Computed values

Crystal, Space group, Case, Functional, Remark, Result
gaseous GaCl2(StBu)⁻, -, "doublet, anion of: (tert-butanethiolato)dichlorogallium", ωB97X-D3(BJ), -, zero-point energy 3.437 eV
Cu(111) (clean surface), -, "ordered monolayer of the phosphonic acid C10H6F17O3P (R-PO(OH)2 → RPO3H* + ½ H2, R = 1H,1H,2H,2H-perfluorodecyl), areal density 3.64 nm⁻², 2-molecule supercell", rev-vdW-DF2, this kind of calculation missed its lab check; such changes were mostly too negative, ΔΦ 0.50 eV
"amorphous WO3 with 4.1 OH per nm² (a model of tungsten's native oxide), carrying the product of Mo(CO)6 → Mo(CO)5* + CO", -, "reaction Mo(CO)5* + H2 → Mo(CO)4(H2)* + CO, A = 1.46 nm² per cell", rev-vdW-DF2//r2SCAN+rVV10, not checked against measurements; one patch of a glass that a learned potential made; the ligand could probably leave far faster unaided; the precursor's own reaction is doubtful; the reference surface relaxed to a lower form; the saddle may be that of another motion, apparent activation energy relative to the separated reactants 1.22 eV
amorphous In-Ga-Zn oxide (In:Ga:Zn = 5:1:6), -, "90 O atoms, defect-free, quenched sample 1", LAK on r2SCAN geometries, such values missed their lab check; a learned potential made the glass, average magnitude of the ¹⁷O quadrupole coupling constant C_Q over all O atoms 2.73 MHz; ¹⁷O QCC C_Q (mean magnitude over the 17 oxygen atoms coordinated to 3 metal centers) 3.67 MHz; ¹⁷O QCC C_Q (mean magnitude over the 72 oxygen atoms coordinated to 4 metal centers) 2.52 MHz
amorphous 2:1:2 indium-gallium-zinc oxide, -, "O atom (bonded to 2 In and 1 Ga; 2.70 Å from the defect) at interstitial H (charge -1; as H on metal; nearest metals In at 1.8 Å, In at 2.0 Å, In at 3.0 Å, Ga at 3.0 Å and Zn at 3.2 Å)", LAK on r2SCAN geometries, such values missed their lab check; a learned potential made the glass; usually not the lowest form at this charge, electric quadrupole coupling constant C_Q of the O-17 nucleus 4.74 MHz
4-atom Pd cluster on the TiN(111) surface terminated with a monolayer of NH substituting for the next N layer, -, "best structure from the search, no reaction with the substrate", r2SCAN+rVV10, this method missed its lab check; an idealized termination, "−E_form per atom of the adsorbed cluster, relative to isolated adatoms (positive = stable) 0.92 eV; adatom detachment energy (one atom, final state an isolated adatom) 1.77 eV; per-atom atomisation energy of the adsorbed cluster into gas-phase atoms, leaving the clean slab 2.42 eV; dissociation energy into adsorbed 2-atom and 2-atom clusters 2.63 eV"
alpha-Al2O3, -, "chromium incorporated on the aluminum sublattice, charge 0, spin 3/2, about C3 symmetry, nucleus: Al with 6 O at 1.85 to 1.97 Å, 3.49 Å from the atom with the most spin, mean of 3 alike", DD-PBE0 on HSE06 geometries, -, e²qQ/h of ²⁷Al 2.01 MHz; atomic spin population (Voronoi partitioning) 0.001 electrons
amorphous Al2O3 on β-Ga2O3(-201), -, Ga atom (bonded to 4 O at 1.83 to 1.87 Å; 5.2 Å into the β-Ga2O3 from the interface) in a stack, hybrid DFT (HSE06), one small model of the interface; the glass has partly ordered, IAO partial charge on Ga in the ground state 1.14 e
indium gallium zinc oxide InGaZnO4, "P2/m, No. 10", "oxygen-site vacancy complexed with an interstitial hydrogen atom, ordered-cation cell, O site, neighbours 1 Ga + 3 In, d_avg = 2.15 Å, M = 0 μB (q = +3), M = 1 μB (q = +2), metastable at q = +2", hybrid DFT (HSE06), one charge is never the lowest (negative U); the pair isn't bound at some charges; an unsure charge correction, "mass-weighted lattice relaxation ΔQ between the +3 and +2 charge states 3.60 amu^½ Å; max. atomic displacement, +3/+2 0.26 angstrom"
β-Ga2O3, -, "oxygen interstitial, charge +1, spin 1/2, about C1 symmetry, nucleus: Ga with 6 O at 1.92 to 2.06 Å, 2.94 Å from the atom with the most spin", r2SCAN on HSE06 geometries, -, ⁶⁹Ga quadrupolar coupling constant CQ -10.9 MHz; atomic spin population (Voronoi partitioning) -0.003 electrons
molybdenite (MoS2), "P63/mmc, No. 194", palladium incorporated on the molybdenum sublattice, r2SCAN+rVV10 with HSE06 band edges, a charge may not be stable; a lower state may be missing, lowest stable charge state -2 e
gas-phase reaction Mo(CO)5 + Si(NH2)4 → MoH(NHSi(NH2)3)(CO)5, -, second reactant: a molecular model of an amino group; surface modeled: silicon nitride, ωB97X-D3(BJ), the product's new H bridges the metal and a ligand's carbon, hydrogen–nitrogen distance across the broken bond in the product 2.65 angstrom; MBO of the broken H–N bond in the product 0.04; product Mo-H bond length (bond formed by the reaction) 1.79 angstrom; MBO(Mo–H) for the new bond in the product 0.53; product Mo-N bond length (bond formed by the reaction) 2.12 angstrom; MBO(Mo–N) for the new bond in the product 0.71